1. Hf4RhAu (P4/mmm), Ti substituting for Hf (13-fold site), 1 in 16: DFT-HSE06 mean density of states in a window of roughly ±0.4 eV centred on E_F 0.424 states/eV per atom
2. HfZrCTe (P-3m1), neutral antisite Hf on the Zr sublattice (Hf(Zr)), 32-site supercell: optB88-vdW mean density of states in a window of roughly ±0.4 eV centred on E_F 0.263 states/eV per atom
3. ScRhAs (P31m), substitutional P on the As site (P(As)) (next to 6 Rh and 3 Sc), 1 of 9 replaced: DFT-r2SCAN mean density of states in a window of roughly ±0.4 eV centred on E_F 0.636 states/eV per atom
4. Mg3YCu8 (Cm), neutral Mg-on-Cu antisite (site 4 of 4), 36-atom cell: r²SCAN+SOC mean density of states in a window of roughly ±0.4 eV centred on E_F 0.439 states/eV per atom
5. IrRh₂Pt₁₂ (I4/m): DFT (LDA) mean density of states in a window of roughly ±0.4 eV centred on E_F 1.547 states/eV per atom
6. Ti₅TaC₅ (P-1): PBEsol+U mean density of states in a window of roughly ±0.4 eV centred on E_F 0.353 states/eV per atom
7. RuAl₆ (Cmcm), substitutional In on the Al site (In(Al)) (site 3 of 3), 1 of 24 replaced: DFT-PBEsol mean density of states in a window of roughly ±0.4 eV centred on E_F 0.282 states/eV per atom
8. Sc₄CSe₂S (Cmmm): DFT (LDA) mean density of states in a window of roughly ±0.4 eV centred on E_F 0.348 states/eV per atom, mixing energy relative to Sc₄CSe₃ and Sc₄CS₃ in the Cmmm structure 71.40 meV/atom
9. Fe₇Co₅Ni₂ (P4/mmm): DFT-r2SCAN mean density of states in a window of roughly ±0.4 eV centred on E_F 0.678 states/eV per atom, spin polarization around the Fermi energy -59.68 %, maximum spin magnetic moment on a single atom 3.167 Bohr magnetons
10. ScCoP (Pnma), neutral Sc vacancy defect (Vac(Sc)), 24-site supercell: DFT-PBEsol mean density of states in a window of roughly ±0.4 eV centred on E_F 0.707 states/eV per atom
11. Co4Pd2Ni (R3m), Ir substituting for Co (next to 9 Co and 3 Ni), 25% Ir: DFT-r2SCAN mean density of states in a window of roughly ±0.4 eV centred on E_F 1.011 states/eV per atom, spin polarization around the Fermi energy -58.69 %, total magnetization of the cell 7.861 Bohr magnetons, maximum spin magnetic moment on a single atom 2.071 Bohr magnetons
12. WGe2 (I4/mmm), Bi substituting for W, 1 in 9: HISS mean density of states in a window of roughly ±0.4 eV centred on E_F 0.227 states/eV per atom
13. Au₃InSbBi (P2₁/m): rev-vdW-DF2 mean density of states in a window of roughly ±0.4 eV centred on E_F 0.423 states/eV per atom
14. Zr₂AuC (P6₃/mmc), neutral C vacancy defect (Vac(C)), 32-site supercell: DFT-HSE06 mean density of states in a window of roughly ±0.4 eV centred on E_F 0.573 states/eV per atom
15. TaFeCo4 (F-43m): HISS mean density of states in a window of roughly ±0.4 eV centred on E_F 0.312 states/eV per atom, spin polarization around the Fermi energy -2.77 %, maximum spin magnetic moment on a single atom 3.338 Bohr magnetons
16. In3S4 (I41/amd), V substituting for In (6-fold site), 1 in 12: DFT (LDA) mean density of states in a window of roughly ±0.4 eV centred on E_F 0.339 states/eV per atom, spin polarization around the Fermi energy -8.37 %, total magnetization of the cell 2.128 Bohr magnetons, maximum spin magnetic moment on a single atom 1.787 Bohr magnetons